Computed values

Within RPBE ΔSCF on r²SCAN+rVV10 geometries, a surface Al atom (bonded to 6 Ru and 4 Al, and to 2 C and Co of the adsorbate; 0.2 Å below the adsorbate-free surface's top heavy atom) beside intact adsorbed dicobalt hexacarbonyl tert-butylacetylene on bare RuAl(110) surface (coverage 1.00 per nm²) (remark: its lab check passed, but had no case like this; partly dissociated, with a bond stretched by over 18%; its calibration, in a metal, may not carry over; at best metastable, as a reacted form is lower) is found to have a BE(Al 2p3/2) relative to the Fermi edge with single-line experimental calibration of 72.31 eV.
Within ωB97X-D3(BJ), the vapor-phase conversion of SiF2(CH2CH3)2 and Zn(C2H5)2 into SiF(CH2CH3)3 and Zn(C2H5)F by exchange of ligands is found to have a molar activation entropy from infinitely separated reactants along the singlet reaction path at 1 bar and 298 K of -208.1 J/(mol K) and a ZPE(TS) − ΣZPE(isolated reactants) for the singlet path of 4.0 kJ/mol.